Task: estimate the r²SCAN result for Sr₂VSiO₆ (Fm3̄m) (NSP calculation).
Answer: formation energy -3.0 eV/atom

Task: estimate the r2SCAN+rVV10 result for BiBeCl₅ (bismuth beryllium chloride) (P2₁/c).
Answer: formation energy -1.4 eV/atom

Task: estimate the HSE06 result for BaHfSb₂ (barium hafnium antimonide) (R3̄m).
Answer: formation energy -0.9 eV/atom

Q: What does r²SCAN give for intermetallic VZn (P4/mmm)?
A: The formation energy is 0.0 eV/atom.

Q: What does r2SCAN+rVV10 give for NiFeS2 (Pccm)?
A: The density ρ is 4.42 g/cc, the cohesive energy of the solid is 4.45 eV/atom and the D(EF) is 0.86 per eV per atom.

Q: What does r²SCAN give for Mn₄Si (manganese silicide) (R3̄m)?
A: The magnetic moment per atom is 0.0 μ_B/atom.

Task: estimate the r2SCAN+rVV10 result for KBe₄P₃ (potassium beryllium phosphide) (P4/mmm).
Answer: formation energy -0.5 eV/atom

Task: estimate the r²SCAN result for ScMoF6 (P-6).
Answer: magnetic moment per atom 0.0 μ_B/atom